According to rev-vdW-DF2, Mg in place of one Mo atom 1.2 Å below the Si-terminated hexagonal MoSi2(10-11) surface (Mg relaxes off the site) has a signed vertical distance of Mg above the clean slab's top atoms of -0.16 Å, an off-site relaxation distance of magnesium of 1.12 Å, a d_min(Mg–Si) of 2.67 Å, a d_min(Mg–Mo) of 3.17 Å, an AIM atomic charge q_Mg of 1.42 e and a largest atomic displacement in the host lattice of 0.37 Å.
According to ωB97X-D3(BJ), the protolytic elimination of HBr from Ta(NH2)Br4 + NH3 to form Ta(NH2)2Br3 in the gas phase has a singlet TS entropy with respect to the isolated reactants (step 2 of 2, 298 K, 1 bar) of -147.0 J/(mol K) and a zero-point vibrational energy (ZPVE) of the transition state relative to the separated reactants for singlet step 2 of 2 of -8.1 kJ/mol.
At the ωB97M-V//ωB97X-D3(BJ) level, the gas-phase protolysis Pt(CH3O)(MeCp)(CH3)2 + CH3OH → Pt(CH3O)2(MeCp)(CH3) + CH4 shows a κ_Eckart (highest TS, 100 °C) of 2.1, a κ_Eckart (highest TS, 200 °C) of 1.5, a κ_Eckart (highest TS, 300 °C) of 1.3 and a κ_Eckart (highest TS, 400 °C) of 1.2.
At the PBEsol level, a single Ir adatom at a type-A step edge (square microfacet) of Hf(0001) (remark: the same calculation in r2SCAN+rVV10 missed its lab check on metal adatoms) shows a ΔE_ads at the bottom of the step, from the free atom (negative for exothermic adsorption) of -10.009 eV.
At the PBEsol level, the band of the skeletal bend at CH bonded to two C and Ru (mixed with the bend of CH bonded to two C and Ru; skeletal bend at Ru bonded to five C and two O; the higher in wavenumber of 2 such; one mode per cell) at the reacting site before the step O-Ru(EtCp)* + N2H4 → O-Ru(NHNH2)* + EtCpH (earlier: Ru(EtCp)(dmpd) binds at O-H and loses dmpd as Hdmpd; dmpd = 2,4-dimethylpentadienyl) on alpha-cristobalite SiO2 (101) surface carrying 4.9 × 10¹⁴ single silanols/cm² (cell area 1.6 nm²) (remark: such values missed their lab check in r2SCAN+rVV10; another conformer than in r2SCAN+rVV10) shows a vibrational frequency in the harmonic approximation of 795 cm-1.
According to RPBE//rev-vdW-DF2, the reaction Ni(tmeda)* → Ni* + tmeda* on Al-terminated NiAl(100) (tmeda: tetramethylethylenediamine) (remark: this method puts whole depositions too far uphill) has a ΔrE for separately adsorbed species of 0.28 eV.
According to HSE06, a F–Mg defect pair (F_i–Mg_Zn) in GaInO4Zn (P2/m, no. 10) (cation-ordered structure, total magnetic moment 1 μB for q = 0 and 0 μB for q = -1) (remark: the same atoms are lower as another defect; such barriers missed their lab check, and real ones can be far lower) has a classical electron capture barrier at charge 0 from the configuration coordinate diagram of 0.01 eV.
According to r2SCAN, α-Ga2O3 (R-3c) containing 2.6×10²¹ cm⁻³ substitutional Zr on Ga sites (6.25% site fraction) (periodic dopants in charge state q = 0, undoped lattice parameters from r2SCAN, w/o SOC) (remark: not checked against measurements) has a ΔEV on doping (host-core aligned) of -0.132 eV, a fraction of spectral weight preserved at the valence band edge of 92 %, a percentage contribution of zirconium to the valence band maximum (VBM) of 0.2 %, a doping-induced conduction band edge shift (aligned at the host cores) of 0.138 eV, a spectral weight retained by the conduction band edge of 93 % and a fraction of the conduction band edge state on zirconium of 0.9 %.
At the PBEsol level, randomly placed V atoms on Ti sites in TiSi2 (Fddd) (2.9 per 100 lattice sites, or 9% of the Ti sites) shows a ρ_calc of 4.22 g/cm^3 and a relative volume difference from the pristine crystal with the same number of sites (uncertain by 0.5 percentage points or more) of -0.7 %.
At the r2SCAN+rVV10 with PBEsol's Born charges and ε∞ level, Mg-doped SrZrO3 perovskite (1 Mg replacing Sr per 8 f.u.) (no residual stress, S.G. Pm, a ≤ b ≤ c in the pseudocubic frame, single domain at 0 K under constant strain) (remark: this method missed its lab check; the cell is polar, so this may be a frozen ferroelectric's response) shows a smallest eigenvalue of the static dielectric tensor of 27.4, an intermediate principal value of the static permittivity tensor of 31.1 and a max. principal static k-value of 33.1.
At the LAK on r2SCAN geometries level, Si3Ge:Bi (P-4m2, [Bi] = 1.9×10²⁰ cm⁻³, 1.56% of Ge sites) (ordered alloy, neutral dopants in a periodic supercell, undoped r2SCAN lattice parameters, without SOC) (remark: not checked against measurements) shows a zone-folding-corrected Fermi velocity ratio vF(doped)/vF(undoped band) of 0.98, a band-unfolding weight on the Fermi surface of 77 %, a Bi-projected weight of the band at EF of 6.3 % and a projected weight of the undoped band on the atom to be replaced, at the Fermi surface of 0.6 %.
At the HSE06 level, Ag on Hf's site in 1T-HfS2 (P-3m1) (remark: a lower state may be missing) shows a minimum stable charge state of -3 e.